Calculated properties

Task: estimate the PW6B95-D3(BJ)//ωB97X-D3(BJ) result for the formation of Rh(SiH2Cl)Cl2(CO) from RhCl(CO) and SiH2Cl2 by gas-phase oxidative addition (remark: the same calculation in ωB97M-V missed its lab check on activation energies; a lower saddle may exist).
Answer: enthalpy of the singlet transition state for step 1 of 2 relative to the separated reactants at 298 K -33.8 kJ/mol